DFT (r2SCAN) run on tetragonal BeCdGeO4 [I-4, No. 82] finished: lattice parameter a = 4.827 Å, c lattice constant = 7.259 Å
DFT (r2SCAN) run on tetragonal BeP2Si [I-42d, No. 122], Mg_Be center, 1 in 16 finished: lattice parameter a = 5.147 Å, c lattice constant = 10.24 Å, average bond length at the dopant site (4 nearest neighbors) = 2.425 Å, volumetric strain based on volume per atom = 1.529 %